Computed values

At the rev-vdW-DF2//r²SCAN+rVV10 level, the reaction O-[C5H13O2Si]* + Ru(EtCp)(dmpd) → O-Ru(EtCp)* + [C5H13O2Si]dmpd (Ru(EtCp)(dmpd) = (2,4-dimethylpentadienyl)(ethylcyclopentadienyl)ruthenium) at a full inhibitor layer of trimethoxy(propyl)silane (bound by Si(nPr)(OMe)3 + H* → SiC5H13O2* + CH4O; 2.8 per nm²) on a-SiO2 with a surface OH coverage of 4.1 per nm² (1.45 nm² cell) (remark: not checked against measurements; a structure isn't fully relaxed; from a constrained structure, not a true saddle; one patch of a glass that a learned potential made; the slab has a lower form) shows a saddle-point energy relative to the isolated reactants of 5.01 eV and an E_TS − E_IS, with the adsorbed state as initial state (IS) of 5.61 eV.